the gas-phase dissociative electron attachment e⁻ + AcOH → CH2C(O)OH + H⁻ (parent molecule: acetic acid) was studied in CCSD(T)//ωB97X-D3(BJ) (remark: not checked against measurements), where its thermodynamic threshold energy at 0 K equals 3.48 eV.

the gas-phase dissociative ionization e⁻ + Rh(hfac)(C2H4) → Rh(C2H4) + hfac⁺ (rearranged) + 2 e⁻ (hfac: hexafluoroacetylacetonato) was studied in r2SCAN-D4//ωB97X-D3(BJ) (remark: not checked against measurements), where its thermodynamic threshold energy at 0 K equals 14.03 eV.

Within B2GP-PLYP-D3(BJ)//ωB97X-D3(BJ), the SiCl2Br⁺ + I + 2e⁻ channel in electron ionization of gaseous SiCl2BrI (remark: not checked against measurements) is found to have a thermodynamic threshold energy at 0 K of 10.77 eV.

the gas-phase dissociative electron attachment e⁻ + Mo(NtBu)2F2 → Mo(NtBu)2F + F⁻ was studied in ωB97M-V//ωB97X-D3(BJ) (remark: not checked against measurements), where its thermodynamic threshold energy at 0 K equals 2.03 eV.

the electron-induced loss of a singly charged hydrogen cation from gas-phase C2H5F leaving neutral CH3CHF and 2 free electrons (parent molecule: fluoroethane) was studied in PBE0-D3(BJ)//ωB97X-D3(BJ), where its thermodynamic threshold energy at 0 K equals 17.64 eV.

Within B2GP-PLYP-D3(BJ)//ωB97X-D3(BJ), the dissociative attachment process e + WH2 → H + WH⁻ in the gas phase (remark: not checked against measurements; spin-contaminated) is found to have a thermodynamic threshold energy at 0 K of 1.99 eV.

the gas-phase dissociative ionization e⁻ + HfCpH2 → HfH2 + Cp⁺ + 2 e⁻ was studied in ωB97M-V//ωB97X-D3(BJ) (remark: not checked against measurements; spin-contaminated), where its thermodynamic threshold energy at 0 K equals 13.07 eV.

the gas-phase dissociative electron attachment e⁻ + AlMe(NH3) → Al(NH3)⁻ (as loosely held pieces) + CH3 was studied in ωB97M-V//ωB97X-D3(BJ) (remark: not checked against measurements), where its thermodynamic threshold energy at 0 K equals 3.01 eV.

Within B2GP-PLYP-D3(BJ)//ωB97X-D3(BJ), the dissociative attachment process e + SbOCl2 → Cl + SbOCl⁻ in the gas phase (remark: not checked against measurements) is found to have a thermodynamic threshold energy at 0 K of -0.37 eV.

Within ωB97M-V//ωB97X-D3(BJ), the gas-phase dissociative ionization e⁻ + Mo(NtBu)Br → MoBr + NtBu⁺ (rearranged) + 2 e⁻ (remark: not checked against measurements) is found to have a thermodynamic threshold energy at 0 K of 10.44 eV.

Within ωB97M-V//ωB97X-D3(BJ), the gas-phase dissociative electron attachment e⁻ + InMe2I → InMe2⁻ + I (remark: not checked against measurements) is found to have a thermodynamic threshold energy at 0 K of 1.90 eV.

Within CCSD(T)//ωB97X-D3(BJ), the gas-phase dissociative electron attachment e⁻ + InH(NH2)2 → In(NH2)2 + H⁻ (remark: not checked against measurements) is found to have a thermodynamic threshold energy at 0 K of 2.33 eV.

the gas-phase dissociative electron attachment e⁻ + FeCpH(CO)2 → FeCp(CO)2⁻ + H was studied in PBE0-D3(BJ)//ωB97X-D3(BJ) (remark: not checked against measurements; the double hybrid and the other functionals disagree), where its thermodynamic threshold energy at 0 K equals 1.35 eV.

the gas-phase DEA pathway of GeH3(NH2) with GeH3⁻ as the ionic fragment and NH2 as the neutral fragment was studied in r2SCAN-D4//ωB97X-D3(BJ) (remark: not checked against measurements), where its thermodynamic threshold energy at 0 K equals 1.73 eV.

the gas-phase dissociative electron attachment e⁻ + SnMe2(OH)2 → SnMe2(OH) + OH⁻ was studied in PBE0-D3(BJ)//ωB97X-D3(BJ) (remark: not checked against measurements), where its thermodynamic threshold energy at 0 K equals 2.32 eV.

the dissociative attachment process e + RuS3 → S + RuS2⁻ in the gas phase was studied in r2SCAN-D4//ωB97X-D3(BJ) (remark: not checked against measurements; the double hybrid and the other functionals disagree; a ground state's spin is unsure), where its thermodynamic threshold energy at 0 K equals 1.60 eV.

the gas-phase ion-pair formation e⁻ + Zr(OMe)3 → Zr(OMe)2⁺ + OCH3⁻ + e⁻ was studied in B2GP-PLYP-D3(BJ)//ωB97X-D3(BJ) (remark: not checked against measurements), where its thermodynamic threshold energy at 0 K equals 9.43 eV.

the gas-phase ion-pair formation e⁻ + ZnMe(NHtBu) → ZnMe⁻ + NHtBu⁺ (rearranged) + e⁻ was studied in ωB97M-V//ωB97X-D3(BJ) (remark: not checked against measurements), where its thermodynamic threshold energy at 0 K equals 7.48 eV.

the dissociative attachment process e + VO2F → F + VO2⁻ in the gas phase was studied in PBE0-D3(BJ)//ωB97X-D3(BJ) (remark: not checked against measurements), where its thermodynamic threshold energy at 0 K equals 3.50 eV.

Within B2GP-PLYP-D3(BJ)//ωB97X-D3(BJ), the gas-phase dissociative electron attachment e⁻ + Hf(vinyl)Cl3 → Hf(vinyl)Cl2⁻ + Cl (remark: not checked against measurements) is found to have a thermodynamic threshold energy at 0 K of 3.96 eV.

Within PBE0-D3(BJ)//ωB97X-D3(BJ), the gas-phase dissociative electron attachment e⁻ + Hf(NMe2)2(OMe) → Hf(NMe2)2 + OCH3⁻ (remark: not checked against measurements) is found to have a thermodynamic threshold energy at 0 K of 3.53 eV.

Within CCSD(T)//ωB97X-D3(BJ), the electron-induced loss of a singly charged iodine cation from gas-phase InI2 leaving neutral InI and 2 free electrons (remark: not checked against measurements) is found to have a thermodynamic threshold energy at 0 K of 11.15 eV.

Within B2GP-PLYP-D3(BJ)//ωB97X-D3(BJ), the gas-phase ion-pair formation e⁻ + TaH2F → TaHF⁺ + H⁻ + e⁻ (remark: not checked against measurements) is found to have a thermodynamic threshold energy at 0 K of 10.27 eV.

Within ωB97M-V//ωB97X-D3(BJ), the gas-phase electron-impact dissociative ionization Ni(OH)2 + e⁻ → OH⁺ + Ni(OH) + 2e⁻ (remark: not checked against measurements) is found to have a thermodynamic threshold energy at 0 K of 17.00 eV.